{"compound": "product adduct of the vapor-phase abstraction step MoI₄ + H → MoI₃ + HI", "system": "spin-3/2 state", "method": "r2SCAN-D4//ωB97X-D3(BJ)", "remark": "not checked against measurements", "enthalpy at 298 K relative to the separated reactants [kJ/mol]": -76.6}
{"compound": "product complex of the gas-phase ligand exchange Co(CH2CHCH2)(CO)3 + SiH3N(CH3)2 → Co(N(CH3)2)(CO)3 + SiH3CH2CHCH2", "system": "multiplicity = 1", "method": "PW6B95-D3(BJ)//ωB97X-D3(BJ)", "remark": "not checked against measurements", "enthalpy at 298 K relative to the separated reactants [kJ/mol]": 103.1}
{"compound": "reactant complex of the gas-phase oxidative addition Rh(C2H4)Cp + HI → RhH(C2H4)CpI", "system": "multiplicity = 1", "method": "PBE0-D3(BJ)//ωB97X-D3(BJ)", "remark": "not checked against measurements", "enthalpy at 298 K relative to the separated reactants [kJ/mol]": -77.5}
{"compound": "the reactant complex of the gas-phase oxidative addition WCp2 + Si2H6 → W(SiH3)2Cp2", "system": "triplet", "method": "PBE0-D3(BJ)//ωB97X-D3(BJ)", "remark": "not checked against measurements; strong spin-orbit coupling is left out", "enthalpy at 298 K relative to the separated reactants [kJ/mol]": -12.7}
{"compound": "intermediate of the gas-phase oxidative addition Ru(PhEt) + H2 → RuH2(PhEt)", "system": "triplet, with both the old and the new bonds; PhEt: ethylbenzene", "method": "PBE0-D3(BJ)//ωB97X-D3(BJ) (ωB97X-V for some structures)", "remark": "not checked against measurements", "enthalpy at 298 K relative to the separated reactants [kJ/mol]": -83.6}
{"compound": "the product complex of the gas-phase ligand exchange IrCl3 + Zn(C2H5)2 → Ir(C2H5)Cl2 + Zn(C2H5)Cl", "system": "triplet", "method": "r2SCAN-D4//ωB97X-D3(BJ)", "remark": "not checked against measurements; strong spin-orbit coupling is left out", "enthalpy at 298 K relative to the separated reactants [kJ/mol]": -251.3}
{"compound": "reactant adduct in the vapor-phase ligand-exchange step MoOF₄ + Al(CH₃)₂Cl → MoOClF₃ + Al(CH₃)₂F", "system": "multiplicity = 1", "method": "ωB97M-V//ωB97X-D3(BJ) (ωB97X-V for some structures)", "remark": "not checked against measurements", "enthalpy at 298 K relative to the separated reactants [kJ/mol]": -59.0}
{"compound": "initial complex formed by AlF₃ and Si₂H₆ en route to Al(SiH₃)F₂ and SiH₃F via gas-phase silylation", "system": "multiplicity = 1", "method": "PBE0-D3(BJ)//ωB97X-D3(BJ)", "remark": "not checked against measurements", "enthalpy at 298 K relative to the separated reactants [kJ/mol]": -40.6}
{"compound": "the product complex of the gas-phase ligand exchange Sn(N(CH3)2)4 + AlH3 → SnH(N(CH3)2)3 + AlH2(N(CH3)2)", "system": "singlet", "method": "ωB97M-V//ωB97X-D3(BJ)", "remark": "not checked against measurements", "enthalpy at 298 K relative to the separated reactants [kJ/mol]": -241.8}
{"compound": "prereactive complex in the gas-phase abstraction reaction of H atoms with HfI₄ forming HfI₃ and HI", "system": "multiplicity: doublet", "method": "PW6B95-D3(BJ)//ωB97X-D3(BJ)", "remark": "not checked against measurements; strong spin-orbit coupling is left out", "enthalpy at 298 K relative to the separated reactants [kJ/mol]": -39.0}
{"compound": "reactant complex of the gas-phase insertion MoH2Cp2 + SiF2 → MoH(SiHF2)Cp2", "system": "multiplicity = 1", "method": "r2SCAN-D4//ωB97X-D3(BJ)", "remark": "not checked against measurements", "enthalpy at 298 K relative to the separated reactants [kJ/mol]": -59.4}
{"compound": "reactant complex of the gas-phase oxygen transfer Ir(acac) + N2O → IrO(acac) + N2", "system": "singlet; acac: acetylacetonate", "method": "ωB97M-V//ωB97X-D3(BJ)", "remark": "not checked against measurements; strong spin-orbit coupling is left out", "enthalpy at 298 K relative to the separated reactants [kJ/mol]": -130.2}
{"compound": "intermediate complex in the ligand exchange Ir(CH₂CHCH₂)(CO)₃ + AlH₃ → IrH(CO)₃ + AlH₂(CH₂CHCH₂) in the gas phase", "system": "singlet, both breaking and forming bonds present, off the reaction path", "method": "r2SCAN-D4//ωB97X-D3(BJ)", "remark": "not checked against measurements", "enthalpy at 298 K relative to the separated reactants [kJ/mol]": -99.1}
{"compound": "intermediate of the gas-phase reaction HN(CH3)2 + Si(OH)3(Si(OH)3) → SiH(OH)3 + Si(OH)3(N(CH3)2)", "system": "singlet, whose only reacting bonds are the old H-N and the new Si-N; second reactant: a molecular model of an oxygen vacancy, which is an Si-Si bond; surface modeled: silica", "method": "PW6B95-D3(BJ)//ωB97X-D3(BJ)", "remark": "not checked against measurements", "enthalpy at 298 K relative to the separated reactants [kJ/mol]": 32.1}
{"compound": "product complex of the gas-phase protolysis Ru(EtCp)(dmpd) + CH3OH → Ru(CH3O)(dmpd) + EtCpH", "system": "singlet; EtCpH: 1-ethylcyclopentadiene, dmpd: 2,4-dimethylpentadienyl", "method": "PW6B95-D3(BJ)//ωB97X-D3(BJ)", "remark": "not checked against measurements", "enthalpy at 298 K relative to the separated reactants [kJ/mol]": 126.4}
{"compound": "product complex of the gas-phase abstraction Ru(CH2CHCHCH2)(PhEt) + OH → Ru(cyclo[C(CHCH3)CHCHCHCHCH])(CH2CHCHCH2) + H2O", "system": "doublet; PhEt: ethylbenzene", "method": "PW6B95-D3(BJ)//ωB97X-D3(BJ)", "remark": "not checked against measurements", "enthalpy at 298 K relative to the separated reactants [kJ/mol]": -140.4}